Calculated properties

Formula & System & Theory & Result \\
\hline
MoOF$_4$ + TiCl$_4$ → MoOClF$_3$ + TiCl$_3$F TS (ligand exchange, gas phase) & on the S = 0 spin surface & ωB97X-D3(BJ) & Mo-F distance (breaking bond) 1.93 Å; Mo-F Mayer bond order (breaking bond) 0.56; Ti-Cl distance (breaking bond) 2.23 Å; Ti-Cl Mayer bond order (breaking bond) 0.95; Mo-Cl distance (forming bond) 3.13 Å; Mo-Cl Mayer bond order (forming bond) 0.22 \\
the transition state of the gas-phase protolysis MoO2F2 + H2O2 → MoO2(OOH)F + HF & singlet path & ωB97X-D3(BJ) & Mo-F distance (breaking bond) 2.17 Å; Mo-F Mayer bond order (breaking bond) 0.41; H-O distance (breaking bond) 1.20 Å; H-O Mayer bond order (breaking bond) 0.50; Mo-O distance (forming bond) 2.12 Å; Mo-O Mayer bond order (forming bond) 0.68 \\